First-principles data

| compound | symmetry | expt. | functional | remark | calculated band gap [eV] |
|---|---|---|---|---|---|
| Cu₉Te | P4/nmm | - | DFT-r2SCAN | - | 0.00 |
| ArXe₃₅ | P-6m2 | - | rev-vdW-DF2 | - | 6.00 |
| sodalite-type zinc selenide | - | ZnSe (cubic, F-43m): band gap 2.6 eV | DFT-HSE06 | - | 2.36 |
| Y₂Sn(CN₂)₄ | P2₁/m | - | DFT-r2SCAN | - | 1.53 |
| KAcS2 | R-3m | - | DFT-HSE06 | - | 3.79 |
| Ag2CdSnSe2S2 | Pm | - | DFT-HSE06 | - | 0.33 |
| SiC | R-3m | SiC (6H): band gap 3.03 eV (indirect; same value listed for 0 K and room temperature) | DD-r2SCANH | - | 2.05 |
| PbZrO₄ | Pc | - | DFT-r2SCAN | - | 1.87 |
| Li₇BiS₂ | C2/m | - | DD-r2SCANH with spin-orbit coupling | - | 2.30 |
| LiMgCd₂ZnAlS₆ | P1 | - | DFT-HSE06 | - | 3.39 |
| GeTa₂Te₄ | P2₁/c | - | DFT-HSE06 | - | 0.09 |
| La7RhTi7NbSb8O48 | P3 | - | DFT-HSE06 | - | 3.03 |
| orthorhombic erbium pentaphosphate | - | - | DFT-r2SCAN | 4f levels left out | 6.46 |
| AgMg₃Pd(PO₄)₃ | C2/c | - | r2SCAN+rVV10 | - | 1.34 |
| paracostibite cobalt antimony sulfide | - | band gap 0.69 eV (undoped, from high-temperature resistivity, Arrhenius fit of resistivity) | an optimally tuned hybrid with spin-orbit coupling | - | 0.76 |
| LiCo₁₄Ni₆ | P-3m1 | - | DFT-r2SCAN | - | 0.00 |